{"compound": "TaNbP2O10", "space_group": "P4mm", "method": "LAK", "TaPO₅–NbPO₅ mixing energy (P4/nmm endmembers as reference) [meV atom⁻¹]": 1.034}